First-principles data

Formula; Space group; Case; Theory; Remark; Result
Rh2Au3Zn4; P-3m1, No. 164; (10-10)-oriented surface, 11.1 Å thick; vdW-DF3-opt1; -; E_vac − EF 4.94 eV
Ge3Bi10Se2Te21; P3, No. 143; near pair; B3LYP; -; "calculated largest Eg near the Fermi energy 0.986 eV; calculated highest occupied to lowest unoccupied eigenvalue gap 0.986 eV"
La2Cu2GeSn; P-6m2, No. 187; -; r2SCAN meta-GGA; -; V/N 23.6 Å^3/atom
Ga6AlSb7; P1, No. 1; neutral vacancy on the Ga sublattice (site 3 of 6), 28-atom cell, chemical potentials of the pure elements; r2SCAN meta-GGA; -; E_form 2.52 eV
SrCuAs; P63/mmc; (11-20) surface, 6.3 Å film; r2SCAN+SOC; doubtful: it includes the strain energy of another functional's geometry; surface energy 1.01 J/m²
chalcopyrite CuAlSe2; -; Nb replacing Cu, 1 of 10 replaced; GGA-PBEsol; -; "net spin magnetization integrated over the cell 3.926 Bohr magnetons; maximum local spin moment 1.945 Bohr magnetons"
Sc5Pt4Ga; P4/mmm; neutral Sc-on-Pt antisite (site 2 of 2), 40-atom cell, from the pure elements; PET-MAD-S 1.6 (machine-learned potential); -; E_form 2.53 eV
PtSbSe; P3m1, No. 156; (11-20)-oriented surface, 3.9 Å thick; r2SCAN+SOC; doubtful; average DOS within approximately ±0.2 eV of the Fermi level 0.762 states/eV per atom
Ag2CuVTe4; P-42m, No. 111; neutral Cu-on-Ag antisite defect, 32-atom cell, chemical potentials of the pure elements; DFT-LDA; doubtful: it includes the strain energy of another functional's geometry; E_form 0.07 eV
CsRbTlSb; Imm2, No. 44; (100)-oriented surface, 4.6 Å thick; HISS; -; calculated minimum vertical band gap 1.187 eV
TiSiO4; P63mc; -; BEEF-vdW; doubtful: it includes the strain energy of another functional's geometry; ΔHf -2.93 eV per atom
Fe3Co4NiB4; Cm; Ru substituting for Fe (next to 4 B, 5 Co, 3 Fe and 3 Ni), 1 in 9; r2SCAN meta-GGA; -; "average DOS within approximately ±0.4 eV of the Fermi level 0.555 states/eV per atom; spin polarization around the Fermi energy -52.45 %; net spin magnetization integrated over the cell 38.17 Bohr magnetons; maximum local spin moment 2.707 Bohr magnetons"